Computed values

| compound | symmetry | method | result |
|---|---|---|---|
| NbAuZn intermetallic | I4mm | r²SCAN | elastic stiffness constant C11 245 GPa; elastic stiffness constant C12 119 GPa; elastic stiffness constant C13 132 GPa; elastic stiffness constant C33 205 GPa; elastic stiffness constant C44 98.4 GPa; elastic stiffness constant C66 49.9 GPa |
| SrGa₂Al₃ intermetallic | C2/m | r²SCAN | elastic stiffness constant C44 29.6 GPa; elastic stiffness constant C55 36.8 GPa; elastic stiffness constant C66 22.3 GPa; elastic stiffness constant C15 -10.7 GPa; elastic stiffness constant C25 -2.2 GPa; elastic stiffness constant C35 1.7 GPa |